With r2SCAN+rVV10 in VASP, we obtain for acetic acid adsorbed on Mo(110), with half a layer of O in threefold hollows (2×1) (not dissociated, surface concentration 0.89E14 cm-2) (remark: not checked against measurements) an E<sub>ads</sub> (negative for stable adsorption) of -1.48 eV. Calculations on PhSH adsorbed on Ru(0001), with a quarter layer of O in hcp hollows (2×2) (not dissociated, surface concentration 0.99E14 cm-2) with r2SCAN+rVV10 (remark: not checked against measurements; at best metastable, as a reacted form is lower in r2SCAN+rVV10) yield an E<sub>ads</sub> (negative for stable adsorption) of -1.81 eV. Calculations on SiMe3(NHSiMe3) adsorbed on bare monoclinic HfO2(-111) (not dissociated, surface concentration 0.76E14 cm-2) with rev-vdW-DF2//r2SCAN+rVV10 (remark: not checked against measurements; at best metastable, as a reacted form is lower in r2SCAN+rVV10) yield an E<sub>ads</sub> (negative for stable adsorption) of -1.13 eV. With RPBE-D3//r2SCAN+rVV10, we obtain for OH/Si(100)-(2×1)-F (one F bonded to each dimer atom) (not dissociated, surface concentration 0.85E14 cm-2) (remark: not checked against measurements; at best metastable, as a reacted form is lower in r2SCAN+rVV10; a bond of the surface opens) an E<sub>ads</sub> (negative for stable adsorption) of -2.81 eV.